LAK on r2SCAN geometries gives an O atom (bonded to 1 In and 2 Ga; 2.74 Å from the defect) at interstitial H (charge +1; as a hydroxyl; nearest metals Ga at 2.4 Å, In at 2.6 Å, Zn at 2.6 Å, Ga at 2.8 Å and In at 3.1 Å) in amorphous indium gallium zinc oxide with an atomic ratio of In:Ga:Zn = 3:2:1 (remark: such values missed their lab check; a learned potential made the glass) a quadrupole coupling C_Q of ¹⁷O of -4.48 MHz.
LAK + Boltzmann transport with a constant mean free path gives LuB2C (Pbam) (r2SCAN structure, axes c < a < b) (remark: the same calculation in r2SCAN missed its lab check; so anisotropic that a polycrystal's value can lie far from the mean) an ordinary weak-field Hall coefficient at 295 K (negative if electron-like) (field along a) of -1.47 ×10⁻¹⁰ m³/C, an ordinary weak-field Hall coefficient at 295 K (negative if electron-like) (field along b) of -0.267 ×10⁻¹⁰ m³/C, an ordinary weak-field Hall coefficient at 295 K (negative if electron-like) (field along c) of 0.521 ×10⁻¹⁰ m³/C and an ordinary weak-field Hall coefficient at 295 K (negative if electron-like) (averaged over directions) of -0.406 ×10⁻¹⁰ m³/C.
LAK on r2SCAN geometries gives a Zn atom (bonded to 5 O; 2.60 Å from the defect) at interstitial H (charge +1; as a hydroxyl; nearest metals Ga at 2.3 Å, Zn at 2.6 Å, Ga at 2.9 Å, In at 3.1 Å and Ga at 3.2 Å) in amorphous indium gallium zinc oxide with an atomic ratio of In:Ga:Zn = 2:2:1 (remark: such values missed their lab check; a learned potential made the glass; includes a lasting rearrangement of the glass) a quadrupole coupling C_Q of ⁶⁷Zn of 8.9 MHz.
optB88-vdW//rev-vdW-DF2 gives RuH2(PF3)4 adsorbed on Ru/Si-terminated CsCl-type RuSi(110) (remark: the same calculation in rev-vdW-DF2 missed its lab check on binding energies) a harmonic free energy of adsorption at 10 Pa (200 °C) of 0.50 eV, a harmonic free energy of adsorption at 10 Pa (300 °C) of 0.80 eV and a harmonic free energy of adsorption at 10 Pa (400 °C) of 1.10 eV.
ωB97M-V//ωB97X-D3(BJ) gives the gas-phase dissociation WCl5(SMe2)⁻ → WCl4(SMe2)⁻ + Cl (remark: not checked against measurements; far from the other functionals) a dissociation energy at 0 K of 3.75 eV.
HSE06 (partly with r2SCAN force constants) + T-matrix and Boltzmann transport gives substitutional Ti on the C site (TiC) in 3C-SiC (q = +2, Ti displaced from the lattice site on relaxation, similar to a vacancy–interstitial complex, without phonon–carrier scattering) (remark: the same calculation in r2SCAN missed its lab check on dopants that give free carriers; the defect's scattering is probably a little low; may not be converged in the phonon mesh; rough, as it's largely extrapolated to long waves; from a small supercell, whose images affect the defect strongly) a lattice thermal conductivity at 300 K (1e21 defects/cm³) of 77.0 W/(m K).
r2SCAN+rVV10 predicts that a substrate-free HfO2 film 6 cation layers thick, cut parallel to the (110) plane of the non-polar Pbcn crystal (indices defined for lattice constants 4.9, 5.7, 5.2 Å, nothing adsorbed) (remark: not checked against measurements) has a mean cation Bader charge in cation layer 1 (counted from the surface, mean of both faces) of 2.61 e, a mean cation Bader charge in cation layer 2 (counted from the surface, mean of both faces) of 2.67 e and a mean cation Bader charge in cation layer 3 (counted from the surface, mean of both faces) of 2.67 e.
HSE06 on r2SCAN geometries predicts that a Zn atom (neighbours O at 1.90, 1.94, 2.00 and 2.03 Å; nearest metal Ga at 2.87 Å; 4.66 Å from the defect) at an O vacancy (charge +1; the missing O was bonded to 3 Ga; nearest metals Ga at 1.7 Å, Ga at 1.8 Å, Ga at 1.9 Å, Zn at 3.5 Å and Zn at 3.5 Å) in amorphous indium gallium zinc oxide with an atomic ratio of In:Ga:Zn = 1:3:2 (remark: not checked against measurements; a learned potential made the glass; the isotropic part lacks core polarization; this form is never the stable one in HSE06) has an isotropic ⁶⁷Zn hyperfine coupling of 16.6 MHz, a principal ⁶⁷Zn hyperfine value (smallest in size) of 15.7 MHz, a principal ⁶⁷Zn hyperfine value (middle in size) of 16.1 MHz and a principal ⁶⁷Zn hyperfine value (largest in size) of 18.0 MHz.
r2SCAN+rVV10 gives 2,2,6,6-tetramethyl-3,5-heptanedione (enol) adsorbed on Si0.5Ge0.5(100)-(2×1), with one H on each dimer atom (coverage 0.41 per nm², intact) (remark: one random arrangement of the alloy; at best metastable, as a reacted form is lower in r2SCAN+rVV10) a shortest nonbonded distance from adsorbate H to surface H of 2.27 Å.
r2SCAN meta-GGA predicts that substitutional Pt on the Si site (PtSi) in β-Si3N4 (net magnetization 0 μB (q = 0), 1 μB (q = -1)) (remark: a lower electronic state was found; such values missed their lab check) has an emission width at 0 K (electron capture at charge 0) of 0.43 eV and an emission width at 0 K (hole capture at charge -1) of 0.43 eV.
DFT (PBEsol) gives Si,C-codoped wurtzite Al0.67Sc0.33N with 8.33% of the cation sites occupied by Si and 8.33% of the anion sites by C (0 GPa, Al28Sc16Si4C4N44 quasirandom supercell, single configuration) a static permittivity perpendicular to c (at fixed strain) of 10.56 and a static permittivity along c (at fixed strain) of 15.78.
r2SCAN+rVV10 gives the reaction O-H* + MoCl5 → O-MoCl4* + HCl at a full inhibitor layer of bis(dimethylamino)dimethylsilane (bound by SiMe2(NMe2)2 + H* → SiC4H12N* + C2H7N; 2.1 per nm²) on amorphous SiO2 with 4.1×10¹⁴ OH/cm² (surface cell area 1.45 nm²) (remark: not checked against measurements; one patch of a glass that a learned potential made; the slab has a lower form) a transition-state energy (relative to the separated reactants) of 0.15 eV, an activation barrier (from the adsorbed state) of 1.15 eV, a shift of the transition-state energy by the inhibitor (inhibited less uninhibited surface, each at its best site) of 0.57 eV, a reaction energy (from the separated reactants to the adsorbed products) of 0.12 eV and a reaction energy (from the separated reactants to the separated products) of 0.20 eV.
r2SCAN+rVV10 on rescaled r2SCAN geometries gives N bound to a monovacancy in Nb (Im-3m, No. 229) (nearest neighbors of N: 6 Nb) (remark: not checked against measurements) a binding energy of interstitial N to the vacancy (positive if they attract, without zero-point energy) of 0.31 eV and a binding energy of interstitial N to the vacancy (positive if they attract, with zero-point energy from r2SCAN) of 0.31 eV.
PBE0-D3(BJ)//ωB97X-D3(BJ) predicts that the gas-phase ion-pair formation e⁻ + W(tBu)F5 → WF5⁻ + tBu⁺ + e⁻ (remark: not checked against measurements) has a thermochemical threshold energy at 0 K of 6.15 eV.
ωB97M-V/SMD//B3LYP-D4 predicts that the first transition state in the aqueous cleavage of the Si-Si bond of Si(SiH3)(OH)2-SiH3 (a cluster model of silicon) by NH2O⁻ (3 further explicit waters, etchant at 1 mol/L, associative path; at this point: Si-O forms) has a Si-Si Wiberg bond order (bond to the leaving group) of 0.92, an intrinsic atomic orbital charge on the central Si of 1.08 e, an intrinsic atomic orbital charge on the leaving Si of 0.31 e and a Si-O Wiberg bond order (forming bond) of 0.17.
HSE06 ΔSCF predicts that a Ga atom (bonded to 4 P at 2.36 Å; 2.7 Å into the GaP from the interface) in a stack of pseudomorphic GaP on Si(001) (remark: atoms' shifts narrowly missed their lab check; one small model of the interface) has a core-level Ga 2p binding-energy shift (relative to the mean line inside the GaP) of -0.03 eV.